Simulation summary

According to rVV10, a N substitutional on O (1-fold site) in monoclinic AgCrO$_3$F (space group C2/m) (1 of 12 replaced) has a net magnetic moment of the simulation cell (spin only) of 1 μ_B and a largest atomic spin magnetic moment of 0.282 μ_B.

At the r2SCAN+D3(BJ) level, a neutral Lu vacancy defect in hexagonal RbLuO$_2$ (space group P6$_3$/mmc) (supercell size: 32 atoms) shows a net magnetic moment of the simulation cell (spin only) of 2.98 μ_B and a largest atomic spin magnetic moment of 0.475 μ_B.

At the GAM level, a Li substitutional on Mg in orthorhombic MgZn$_3$Si$_2$O$_8$ (space group Imm2) (1 of 4 replaced) shows a net magnetic moment of the simulation cell (spin only) of 0.985 μ_B and a largest atomic spin magnetic moment of 0.078 μ_B.

According to PBEsol, a Bi substitutional on Te (site 4 of 4) in trigonal HgZn$_7$S$_4$Te$_4$ (space group P3m1) (1 of 12 replaced) (remark: doubtful) has a net magnetic moment of the simulation cell (spin only) of 0.108 μ_B and a largest atomic spin magnetic moment of 0.018 μ_B.

At the r2SCAN+rVV10 level, a neutral Sb vacancy defect (3-fold site) in triclinic Sr$_2$Mg$_2$Sb$_3$ (space group P$\bar{1}$) (supercell size: 28 atoms) shows a net magnetic moment of the simulation cell (spin only) of 1 μ_B and a largest atomic spin magnetic moment of 0.171 μ_B.

At the r2SCAN+D3(BJ) level, a Sb substitutional on O in monoclinic AgNCO (space group P2$_1$/m) (1 of 8 replaced) shows a net magnetic moment of the simulation cell (spin only) of 1 μ_B.

According to HISS, a neutral Ni vacancy defect (site 2 of 3) in rhombohedral SrLa$_2$Ni$_9$ (space group R$\bar{3}$m) (supercell size: 36 atoms) (remark: doubtful) has a net magnetic moment of the simulation cell (spin only) of 8.211 μ_B.

According to HSE06+D3(BJ), a Ge substitutional on Se in 1T-VSe$_2$ (1 of 18 replaced) (remark: doubtful) has a net magnetic moment of the simulation cell (spin only) of 6.314 μ_B and a largest atomic spin magnetic moment of 1.723 μ_B.

According to N12, a neutral Cs vacancy defect in hexagonal CsMnBr$_3$ (space group P6$_3$/mmc) (supercell size: 30 atoms) (remark: not the ground state) has a net magnetic moment of the simulation cell (spin only) of 29 μ_B and a largest atomic spin magnetic moment of 4.229 μ_B.

According to BEEF-vdW, a Co substitutional on Cu in tetragonal Cu$_2$ZnSnSe$_4$ (space group I$\bar{4}$2m) (1 of 8 replaced) (remark: doubtful: the moment doesn't fit the electron count, so bands are partly filled on this k-mesh) has a net magnetic moment of the simulation cell (spin only) of 2.446 μ_B and a largest atomic spin magnetic moment of 2.063 μ_B.

At the r2SCAN level, a Hf substitutional on vanadium in hexagonal Na$_2$NbVS$_4$ (space group P$\bar{6}$m2) (1 of 4 replaced) shows a net magnetic moment of the simulation cell (spin only) of 1 μ_B and a largest atomic spin magnetic moment of 0.351 μ_B.

At the PBEsol+SOC level, an As substitutional on Si in ilmenite-type ZnSiO$_3$ (space group R$\bar{3}$) (1 of 8 replaced) shows a net magnetic moment of the simulation cell (spin only) of 0.925 μ_B, a largest atomic spin magnetic moment of 0.227 μ_B and a maximum absolute m$_{orb}$ over all atomic sites of 0.000 μ_B.

At the mTASK level, Na substituting for In in wurtzite InP (space group P63mc) (1 in 18) (remark: doubtful: the moment doesn't fit the electron count, so bands are partly filled on this k-mesh) shows a net magnetic moment of the simulation cell (spin only) of 1.25 μ_B and a largest atomic spin magnetic moment of 0.147 μ_B.

According to rev-vdW-DF2, a Ga substitutional on Ge in orthorhombic MgGeN$_2$ (space group Pna2$_1$) (1 of 8 replaced) (remark: doubtful: the moment doesn't fit the electron count, so bands are partly filled on this k-mesh) has a net magnetic moment of the simulation cell (spin only) of 0.820 μ_B and a largest atomic spin magnetic moment of 0.125 μ_B.

According to TASK, a Fe substitutional on Mo in tetragonal La$_2$MoO$_5$ (space group I4/m) (1 of 4 replaced) (remark: doubtful) has a net magnetic moment of the simulation cell (spin only) of 2.007 μ_B and a largest atomic spin magnetic moment of 1.994 μ_B.

At the AM05 level, a neutral Ge-on-Sr antisite defect in Sr$_2$MnGe$_2$O$_7$ melilite (supercell size: 48 atoms) shows a net magnetic moment of the simulation cell (spin only) of 20 μ_B and a largest atomic spin magnetic moment of 4.455 μ_B.

At the PBEsol+SOC level, a neutral Ni vacancy (site 1 of 2) in ScNi2AsO6 (space group R3) (40-atom cell) shows a net magnetic moment of the simulation cell (spin only) of 3.958 μ_B, a largest atomic spin magnetic moment of 1.422 μ_B and a maximum absolute m$_{orb}$ over all atomic sites of 0.120 μ_B.

According to r2SCAN, a Ti substitutional on Ge in trigonal GeBi$_4$Te$_7$ (space group P$\bar{3}$m1) (1 of 4 replaced) (remark: doubtful: the moment doesn't fit the electron count, so bands are partly filled on this k-mesh) has a net magnetic moment of the simulation cell (spin only) of 1.864 μ_B and a largest atomic spin magnetic moment of 1.538 μ_B.

At the r2SCAN level, a neutral Cs vacancy defect in cubic Cs$_2$LiYI$_6$ (space group Fm$\bar{3}$m) (supercell size: 40 atoms) (remark: doubtful) shows a net magnetic moment of the simulation cell (spin only) of 0.994 μ_B.

At the r2SCAN+D3(BJ) level, a neutral In vacancy defect (site 4 of 8) in trigonal In$_8$Te$_3$Se$_4$S (space group P3m1) (supercell size: 48 atoms) (remark: doubtful) shows a net magnetic moment of the simulation cell (spin only) of 0.458 μ_B and a largest atomic spin magnetic moment of 0.048 μ_B.

According to HSE06, a Fe substitutional on Ge in alpha-GeTe (3.7% Fe doping) has a net magnetic moment of the simulation cell (spin only) of 4 μ_B and a largest atomic spin magnetic moment of 3.548 μ_B.

According to v2-sregTM, a neutral Pd vacancy defect (site 3 of 5) in tetragonal CrPd$_{14}$Ga (space group P4/mmm) (supercell size: 32 atoms) (remark: doubtful) has a net magnetic moment of the simulation cell (spin only) of 5.948 μ_B.

At the TPSS level, a Bi substitutional on Sn in rhombohedral Rb$_2$Sn$_2$O$_3$ (space group R$\bar{3}$m) (25% Bi doping) (remark: doubtful) shows a net magnetic moment of the simulation cell (spin only) of 0.358 μ_B and a largest atomic spin magnetic moment of 0.083 μ_B.

According to HSE12s, a S substitutional on I in hexagonal TlBr$_2$I (space group P6$_3$/mmc) (1 of 8 replaced) has a net magnetic moment of the simulation cell (spin only) of 1 μ_B and a largest atomic spin magnetic moment of 0.522 μ_B.

At the HSE06 level, a neutral Ga-on-Se antisite defect (next to 1 Co, 1 Ga and 2 V) in rhombohedral V$_3$CoGaSe$_8$ (space group R3m) (supercell size: 26 atoms) shows a net magnetic moment of the simulation cell (spin only) of 10.3 μ_B and a largest atomic spin magnetic moment of 1.655 μ_B.

According to r2SCAN, a Gd substitutional on In in InSb (6.25% Gd doping) has a net magnetic moment of the simulation cell (spin only) of 7 μ_B and a largest atomic spin magnetic moment of 7.127 μ_B.

According to HSE06, Ag substituting for Ti (site 1 of 2) in hexagonal BaTiO3 (space group P63/mmc) (1 in 6) has a net magnetic moment of the simulation cell (spin only) of 1 μ_B and a largest atomic spin magnetic moment of 0.336 μ_B.

At the PBEsol level, Cl substituting for S (site 2 of 3) in MgCu2SiS4 (space group Pmn21) (1 in 16) shows a net magnetic moment of the simulation cell (spin only) of 1 μ_B and a largest atomic spin magnetic moment of 0.248 μ_B.

According to r2SCAN, a neutral As vacancy defect (site 3 of 4) in monoclinic Al$_8$P$_3$As$_4$Sb (space group Pm) (supercell size: 64 atoms) has a net magnetic moment of the simulation cell (spin only) of 1 μ_B and a largest atomic spin magnetic moment of 0.188 μ_B.

According to r2SCAN+D3(BJ), P substituting for Ge in thortveitite-type Sc2Ge2O7 (space group C2/m) (1 in 6) has a net magnetic moment of the simulation cell (spin only) of 1 μ_B and a largest atomic spin magnetic moment of 0.189 μ_B.

According to r2SCAN+rVV10, a Ta substitutional on W (next to 6 Te) in trigonal W$_2$STe$_3$ (space group P$\bar{3}$m1) (1 of 12 replaced) (remark: doubtful: the run may have ended in a false, metastable or unconverged electronic or spin state) has a net magnetic moment of the simulation cell (spin only) of 0.165 μ_B and a largest atomic spin magnetic moment of 0.035 μ_B.

At the GAM level, a neutral Co-on-Fe antisite defect in trigonal Fe$_2$Co$_3$Ge (space group P$\bar{3}$m1) (supercell size: 36 atoms) shows a net magnetic moment of the simulation cell (spin only) of 62.95 μ_B and a largest atomic spin magnetic moment of 3.025 μ_B.